When MgTaCu4 (F-43m) is calculated with PET-OMAD-S (machine-learned potential), the minimum optical phonon frequency ω_min at the Γ point (imaginary modes negative) is 83.40 cm⁻¹.

When Rh3Ru5 (P2/m) (under 6 GPa) is calculated with DFT (r2SCAN), the largest Ru–ligand distance in the first coordination shell is 2.679 Å and the ΔV/V0 is -1.799 %.

We ran MS-PBEl on Ni3Si (Pm-3m) (+2% (110) biaxial strain) and found that its density of states within about 0.2 eV of the Fermi energy is 0.572 states/eV per atom, its Fermi velocity averaged over the Fermi surface is 1.602 10⁵ m/s, its E(ε) − E(0) is 11.76 meV atom⁻¹ and its average of the two in-plane principal stresses (tension taken as positive) is 8.812 GPa.

We ran GLLB-SC on PbHg2S3 (P3m1) (in the unit cell of PbCd2S3) and found that its electron effective mass is 0.19 m₀.